Calculated properties

compound, symmetry, case, method, remark, result, measured
K2TaNbO6 (potassium tantalum niobium oxide), "Amm2, no. 38", "(001) biaxial strain, ε = +0.75%", GGA-PBEsol, -, unit cell dimension a 4.012 Å; unit-cell parameter b 8.024 Å; unit-cell edge length c 7.983 Å; density 5.791 g/cm3; mean nearest-neighbor separation 2.133 Å; shortest Nb–neighbor distance in the first coordination shell 1.920 Å, -
CaGaAl2As, P3m1, -, GGA-PBE, -, unit cell dimension a 4.230 Å; unit-cell edge length c 7.240 Å; density 3.534 g/cm3; mean nearest-neighbor separation 2.655 Å; shortest Ca–neighbor distance in the first coordination shell 3.021 Å; maximum distance from Ca to its first-shell neighbors 3.111 Å, -
Pt2GeSi, Pmma, -2% biaxial strain in the (001) plane, r²SCAN, -, unit cell dimension a 4.851 Å; unit-cell parameter b 4.856 Å; unit-cell edge length c 5.066 Å; density 13.66 g/cm3; mean nearest-neighbor separation 2.495 Å; shortest Ge–neighbor distance in the first coordination shell 2.491 Å, -
10H-SiC, "P3m1, no. 156", +2.4% uniaxial deformation along [1-100], r²SCAN, -, unit cell dimension a 3.130 Å; unit-cell edge length c 25.13 Å; density 3.168 g/cm3; mean nearest-neighbor separation 1.891 Å; shortest Si–neighbor distance in the first coordination shell 1.889 Å; maximum distance from Si to its first-shell neighbors 1.913 Å, "unstrained SiC (10H, P3m1): a = 3.08, c = 25.18 Å; unstrained SiC (phase not stated): density = 3.2 g/cm³ (fibre)"
MoRuN2 (molybdenum ruthenium nitride), "Cmc21, no. 36", "(001) biaxial strain, ε = -1%", GGA-PBE, -, unit cell dimension a 5.632 Å; unit-cell parameter b 9.658 Å; unit-cell edge length c 5.854 Å; density 9.389 g/cm3; mean nearest-neighbor separation 2.053 Å; shortest Mo–neighbor distance in the first coordination shell 2.059 Å, -
Sr5Co2MoO10 (strontium cobalt molybdenum oxide), "I4/mmm, no. 139", -, PBE+U, -, unit cell dimension a 5.279 Å; unit-cell edge length c 18.42 Å, -
Ca2LaCP, "P4mm, no. 99", -, r²SCAN, -, unit cell dimension a 4.615 Å; unit-cell edge length c 6.015 Å; density 3.397 g/cm3; mean nearest-neighbor separation 2.486 Å; shortest La–neighbor distance in the first coordination shell 2.248 Å; maximum distance from La to its first-shell neighbors 2.248 Å, -
W2MoS5Se, Cm, +1% uniaxial strain along [010], PBE+D3(BJ), -, unit cell dimension a 12.30 Å; unit-cell parameter b 3.210 Å; unit-cell edge length c 9.538 Å; density 7.258 g/cm3; mean nearest-neighbor separation 2.414 Å; shortest W–neighbor distance in the first coordination shell 2.390 Å, -
MnAu2, I4/mmm, -1.5% biaxial strain in the (001) plane, GGA-PBEsol, -, unit cell dimension a 3.295 Å; density 15.47 g/cm3; mean nearest-neighbor separation 2.724 Å; shortest Mn–neighbor distance in the first coordination shell 2.724 Å; out-of-plane strain normal to (001) 2.063 %, "unstrained MnAu2 (body-centred tetragonal, I4/mmm): density = 15.33 g/cm³ (powder, Debye-Scherrer X-ray diffraction); unstrained MnAu2 (MoSi2 type, I4/mmm): a = 3.37 Å"
Cs2PbSnBr6 (cesium lead tin bromide), "P4/mmm, no. 123", -, GGA-PBE, -, unit cell dimension a 5.958 Å; unit-cell edge length c 11.91 Å; density 4.207 g/cm3; mean nearest-neighbor separation 3.207 Å; shortest Sn–neighbor distance in the first coordination shell 2.938 Å; maximum distance from Sn to its first-shell neighbors 2.979 Å, -
TiSiO4, "Cmmm, no. 65", "(001) biaxial strain, ε = -0.8%", GGA-PBE, -, unit cell dimension a 6.245 Å; unit-cell parameter b 6.309 Å; unit-cell edge length c 2.818 Å; density 4.185 g/cm3; mean nearest-neighbor separation 1.833 Å; shortest Ti–neighbor distance in the first coordination shell 1.927 Å, -
MnIrB2P2, P1, at 6 GPa, GGA-PBEsol, "doubtful: the cells may differ in a second way, such as a distortion that only some of them made, so their differences needn't come from the stated change", unit cell dimension a 3.365 Å; unit-cell parameter b 4.057 Å; unit-cell edge length c 5.005 Å; density 8.344 g/cm3; mean nearest-neighbor separation 2.079 Å; shortest Ir–neighbor distance in the first coordination shell 2.137 Å, -